With r2SCAN+rVV10, we obtain for trigonal NaTlRe$_{2}$O$_{8}$ (P$\bar{3}$m1) (remark: without LO-TO splitting) a highest phonon wavenumber at q = 0 (without LO–TO splitting) of 1014 1/cm.
With r2SCAN, of the electrons alone, we obtain for TlCuZnS2 (I-4m2) a birefringence magnitude of 0.047 and an index of refraction (n) of 2.900.
Calculations on tetragonal Na$_{2}$BaZrS$_{4}$ (I$\bar{4}$2d) with HSE yield a calculated E$_{g}$^dir of 3.68 eV.
With r²SCAN, we obtain for cubic LiCd$_{2}$Ge (F$\bar{4}$3m) a density of 6.49 g/cc, an E$_{coh}$ of 1.92 eV atom⁻¹ and a DOS at E$_{F}$ of 0.361 per eV per atom.
With r²SCAN, we obtain for Cs2SnH2Br4 (C2/m) an enthalpy of formation of -1.11 eV atom⁻¹.
With r²SCAN, we obtain for monoclinic LiAlS$_{4}$ (P2$_{1}$/c) a cell volume per atom of 16.9 A^3/atom.
With r2SCAN+rVV10, we obtain for rhombohedral TlCaI$_{3}$ (R$\bar{3}$) a density of 4.76 g/cc, an energy above the convex hull of competing phases of 46 meV per atom and an E$_{coh}$ of 3.15 eV atom⁻¹.
With r²SCAN, we obtain for rhombohedral Nb$_{3}$WS$_{8}$ (R3m) an rms electron velocity at the Fermi level of 2.78 10⁵ m/s and a r2SCAN Drude plasma frequency averaged in the layer plane of 3.15 eV.
Calculations on LiCdGa (Cmcm) with r2SCAN, for the best-conducting or the mean polarisation yield a lowest plasmon excitation energy (polarization-averaged or polarized along the best-conducting direction) of 11.14 eV.
With r²SCAN, we obtain for rhombohedral RaPdF$_{6}$ (R$\bar{3}$) a cell volume per atom of 14.8 A^3/atom.
Calculations on rhombohedral ReSbO$_{6}$ (R$\bar{3}$) with r²SCAN yield a high-frequency dielectric constant of 6.09, a lowest optical phonon frequency of 185 1/cm, an ω$_{max}$(Γ) with LO–TO splitting of 975 1/cm and a Reststrahlen band width (Re ε < 0) within 770–1250 cm⁻¹ of 137 1/cm.
Calculations on cubic vacancy-ordered double perovskite rubidium hexaiodostannate with an independent-particle absorption spectrum (r2SCAN+rVV10, shifted to HSE06's gap) yield a photovoltaic efficiency limit for an absorber thickness of 100 nm of 8.7 %, a birefringence Δn at 589 nm of 0.000, an index of refraction at 589 nm of 2.21 and a calculated offset of the absorption edge above E$_{g}$ of 0.58 eV.
Calculations on monoclinic Pb$_{2}$CdO$_{2}$I$_{2}$ (C2/m) with rev-vdW-DF2 yield an enthalpy of formation of -1.00 eV atom⁻¹.
With GGA-PBEsol, we obtain for Y2PoS (R-3m) a magnetic moment of 0.00 μ_B/atom.
Calculations on tetragonal K$_{2}$HCl (P4/mmm) with r2SCAN+rVV10 yield a magnetic moment of 0.00 μ_B/atom.
Calculations on monoclinic ordered K$_{0.25}$Na$_{1.75}$BeI$_{4}$ (Pm) with HSE yield a calculated E$_{g}$^dir of 5.10 eV and a calculated E$_{g}$^SOC of 4.74 eV.